pristine (110) surface of rutile TiO₂, ordered monolayer of the sulfonic acid C6H6O3S (R-SO3H → RSO3* + H*, R = phenyl, H* on a surface anion), packing density 3.49 molecules/nm², 2 per supercell | optB88-vdW on rev-vdW-DF2 geometries (remark: not checked against measurements; sensitive to the slab's thickness) | reaction energy per molecule (from the uncoated surface and the gas, negative if favourable): -2.44 eV
B_Si–H complex near the Si(001)/HfO₂ interface, d = 8.6 Å into Si, interface 1: upper Si(001)/HfO₂ | HSE (remark: one site in one model) | net spin moment (charge state 0): 0.00 μB
Ru(0001), with a quarter layer of O in hcp hollows (2×2), surface O atom (bonded to Ru, and to Si of the adsorbate; 0.8 Å above the adsorbate-free surface's top heavy atom) beside reacted SiH3(NEt2) (split into C4H11NSi (on O and Ru) and 2 × H (on Ru)), coverage 0.99 per nm² | PBEsol ΔSCF on r2SCAN+rVV10 geometries (remark: its lab check passed, but had no case like this; other products may be lower) | core-level O 1s binding energy (from the Fermi level, calibrated to one measured line): 529.44 eV
reaction Ir(hfac)(CO)2(g) + 3 CH3OH(g) → Ir(s) + 3/2 C2H2(g) + 7 CO(g) + 2 H2(g) + 6 HF(g), hfac: hexafluoroacetylacetonate | r2SCAN+rVV10//rev-vdW-DF2 (remark: this method missed its lab check, putting depositions too far uphill) | electronic reaction energy: 9.50 eV | reaction free energy with each gas at 1 bar (200 °C): -0.56 eV | reaction free energy with each gas at 1 bar (300 °C): -2.39 eV | reaction free energy with each gas at 1 bar (400 °C): -4.22 eV
non-crystalline Ga-Zn oxide of metal composition Ga:Zn = 2:1, O atom (bonded to 2 Ga and 1 Zn; 2.76 Å from the defect) (the higher in shift of 2 such) at an O vacancy with one H 3.6 Å away (charge -1; as H on metal; the missing O was bonded to 2 Ga and 1 Zn; the metals nearest to the vacant site are Ga at 1.5 Å, Ga at 1.6 Å, Zn at 2.1 Å, Ga at 3.2 Å and Ga at 3.2 Å) | r²SCAN (remark: not checked against measurements; a learned potential made the glass; metals trap two of the electrons; includes a lasting rearrangement of the glass; without the cell's charged background, about 0.2 eV higher per unit of positive charge; with the core hole its sign may differ) | initial-state O 1s binding-energy shift (relative to its element's mean in the defect-free film): -0.08 eV | initial-state O 1s binding-energy shift (relative to the same atom without the defect): 0.06 eV
cubic Sc₂O₃, complex of an Al-for-Sc substitution and a F-for-O substitution, lowest-energy configuration for each charge state | r²SCAN (remark: one charge would lose its carrier to a band; not checked against measurements) | transition level above valence band (0/-1): 4.55 eV | pressure coefficient of the transition level's height above the valence band (0/-1): 16 meV/GPa | pressure coefficient of the transition level's depth below the conduction band (0/-1): -8 meV/GPa
bare (101̄0) face of AlN, surface Al atom (bonded to 3 N, and to N of the adsorbate; 0.2 Å above the adsorbate-free surface's top heavy atom) beside the adsorbed product of the step SiH3(NiPr2) → SiH3* + NiPr2*, areal coverage of 1.08 per square nanometer | r2SCAN+rVV10 (remark: the product may have lower forms) | shortest bond length Al-N: 1.88 Å | longest bond length Al-N: 1.96 Å | bond length Al-N (to the adsorbate): 1.91 Å
transition state of the gas-phase oxidative addition Rh(Me-amd)(CO)2 + SiH2Cl2 → RhH(Me-amd)(SiHCl2)(CO)2, singlet path; Me-amd: N,N'-dimethylacetamidinate | ωB97X-D3(BJ) | Si-H distance (breaking bond): 1.61 Å | Si-H Mayer bond order (breaking bond): 0.63 | Rh-Si distance (forming bond): 2.57 Å | Rh-Si Mayer bond order (forming bond): 0.39 | Rh-H distance (forming bond): 1.73 Å | Rh-H Mayer bond order (forming bond): 0.35
O vacancy with added 2 H near the interface of La-doped HfO2/SiO2 on Si(001), 0.2 Å on the HfO₂ side of interface 2, the first interface of SiO₂ with HfO₂ | TASK (remark: one site in one model; the same calculation in HSE06 missed its lab check) | transition level above valence band of Si (+2/0): 0.50 eV
reaction Co(acac)3* → Co(acac)2* + acac* on Co/Si-terminated CoSi(100) precovered with 2.6 CH3 per nm², 1.56 nm² cell, acac: acetylacetonate | RPBE//rev-vdW-DF2 (remark: the surface itself rearranges; DFT didn't follow the whole path; an earlier saddle may be higher; the reactant is unbound in this method, so this means little) | activation barrier from the adsorbed reactant: 1.30 eV
F diffusion along the Σ11 (332)[1-10] symmetric tilt grain boundary in bcc W | GGA-PBEsol (remark: the same calculation in r2SCAN missed its lab check) | activation energy including any defect formation (along [1-10]): 2.56 eV | activation energy including any defect formation (along [11-3]): 0.96 eV | activation energy in the easiest direction minus the bulk's: -0.08 eV | activation energy in the easiest direction minus the bulk's, plus the segregation energy: -2.97 eV
breaking of the Si–N bond by aqueous H₃PO₄ plus H₃O⁺ in a Si(OSiH₃)₂(NH₂)-NHSiH₃ cluster representing silicon oxynitride, microsolvated by 3 additional H2O, c(preassociated etchant) = 1 mol/L, associative path | ωB97M-V/SMD//B3LYP-D4 (remark: this method missed its lab check) | Gibbs energy of the product complex relative to the separated reactants (25 °C): -53.6 kJ/mol
single P adatom on clean tetragonal W₂N(001) (β-Mo₂N structure) | RPBE (remark: not checked against measurements; the surface is metastable, as it has a lower form) | adsorption energy from the free atom (negative if bound): -5.366 eV
non-crystalline In-Ga oxide of metal composition In:Ga = 1:1, O atom (bonded to 4 In; 3.07 Å from the defect) at an O vacancy (charge +2; the missing O was bonded to 2 In and 1 Ga; nearest metals In at 2.3 Å, In at 2.4 Å, Ga at 3.3 Å, In at 3.4 Å and In at 3.6 Å) | r²SCAN (remark: such values missed their lab check; a learned potential made the glass) | quadrupole coupling C_Q of ¹⁷O: -1.75 MHz | field-gradient asymmetry η: 0.85
reaction Hf(N(CH3)2)3(NH2)(Cp)* → Hf(HN(CH3)2)(N(CH3)2)2Cp(NH)* on Hf/N-terminated HfN(100) | harmonic transition-state theory on r2SCAN+rVV10//rev-vdW-DF2 (remark: the same calculation in rev-vdW-DF2 missed its lab check on barriers; a much lower path may exist) | log10 of the forward rate constant in s⁻¹ (200 °C): -6.6 | log10 of the forward rate constant in s⁻¹ (300 °C): -3.0 | log10 of the forward rate constant in s⁻¹ (400 °C): -0.5 | log10 of the backward rate constant in s⁻¹ (300 °C): -3.0
amorphous HfO2 with 6.7 F per nm², surface Hf atom (bonded to 3 O and 3 F, and to O of the adsorbate; 2.7 Å below the adsorbate-free surface's top heavy atom) beside intact adsorbed EtOH, coverage 0.84 per nm² | PBEsol ΔSCF on r2SCAN+rVV10 geometries (remark: its lab check passed, but had no case like this; one small patch, and a learned potential made the glass; the surface is metastable, as it has a lower form; a bond of the surface opens; less sure for a transition metal in a compound) | core-level Hf 4f7/2 binding-energy shift (relative to the substrate's own line): 0.63 eV
wurtzite GaN, complex of a Sn-for-Ga substitution and H in an interstitial position, charge +1, spin 1/2, about Cs symmetry, nucleus: N with 1 H at 1.03 Å and 3 Ga at 1.97 Å, 2.54 Å from the atom with the most spin | r2SCAN on HSE06 geometries (remark: this charge is never the stable one; in a test radical the isotropic part was over 25% off the all-electron value) | isotropic ¹⁴N hyperfine coupling a: 110 MHz | axial ¹⁴N hyperfine coupling b (A∥ = a + 2b): 1.47 MHz
rutile GeO2 (P42/mnm), Ni on Ge's site, net spin 0 μB at charge 0 and 1 μB at charge -1 | HSE (remark: such barriers missed their lab check, and real ones can be far lower) | Marcus capture barrier (electron capture at charge 0): 0.70 eV | classical capture barrier from the configuration-coordinate curves (hole capture at charge -1): 0.01 eV | Marcus capture barrier (hole capture at charge -1): 0.01 eV
reaction Rh(MeCp)(chd)* → Rh(MeCp)* + chd* on Rh(111) precovered with 1.3 (MeCp) per nm², 1.57 nm² cell, chd: 1,3-cyclohexadiene | harmonic transition-state theory on rev-vdW-DF2 (remark: this method missed its lab check on clean surfaces' barriers; the barrier may be too high, as the path starts above the reactants' lowest state; the saddle is mainly another motion than the bond's breaking; may be too fast, as any rise to the separated fragments isn't counted) | log10 of the forward rate constant in s⁻¹ (200 °C): -1.3 | log10 of the forward rate constant in s⁻¹ (300 °C): 1.0 | log10 of the forward rate constant in s⁻¹ (400 °C): 2.6 | log10 of the reaction probability per collision from the gas (300 °C, if the layer doesn't block it): -7.3
(101)-oriented alpha-cristobalite SiO₂ with 4.9 Q3 Si-OH surface sites per nm², band of the O-H stretch of weakly hydrogen-bonded OH bonded to Si (one mode per cell) at the reacting site after the step O-HfI3* + H → O-HfI2* + HI (earlier: HfI4 binds at O-H and loses I as HI), 1.6 nm² surface cell | rev-vdW-DF2 (remark: the product may have lower forms) | mean length of the stretching bonds: 0.985 Å
antiferrodistortive TiSrO₃, Mo-for-Ti substitution, charge +1, spin 1/2, about C1 symmetry, nucleus: Mo with 6 O at 1.86 to 2.02 Å, part of the defect and with the most spin | PBEsol on HSE06 geometries (remark: transition-metal guests' couplings missed their lab check; some of the distortion may be the host's own; the orbital term is left out, and may be large) | isotropic ⁹⁵Mo hyperfine coupling a: 44.5 MHz | axial ⁹⁵Mo hyperfine coupling b (A∥ = a + 2b): 21.3 MHz
Cu (Fm3̄m, cubic), pair of substitutional Zn and F atoms on the Cu sublattice, 108-atom host supercell | PBEsol on rescaled r2SCAN geometries (remark: the same calculation in r2SCAN missed its lab check on indium's pairs in Cu and Ag) | binding energy (of the most stable configuration found, positive if they attract): 0.099 eV
bare Ge(111), with adatoms and rest atoms (2×2), etch step CH2F2(g) → CH2F (on 1 Ge) + F (on 1 Ge) (CH2F2 breaking its C-F bond), 1.66 nm² cell | RPBE//r2SCAN+rVV10 (remark: not checked against measurements) | adsorption energy before reaction (negative if bound): 0.09 eV | reaction energy (from the separated reactants to the product): -0.90 eV
ZnGaInO₄ (P2/m, monoclinic), complex of a Sn-for-Ga substitution and a Ga-site vacancy, ordered-cation model, N↑ − N↓ equivalent to 1 μB at q = -1 and 0 μB at q = -2 | HSE (remark: one charge is never the lowest (negative U); the carrier changes its orbital on the way; such barriers missed their lab check, and real ones can be far lower) | classical capture barrier from the configuration-coordinate curves (electron capture at charge -1): 0.05 eV | Marcus capture barrier (electron capture at charge -1): 0.15 eV | Marcus capture barrier (hole capture at charge -2): 0.03 eV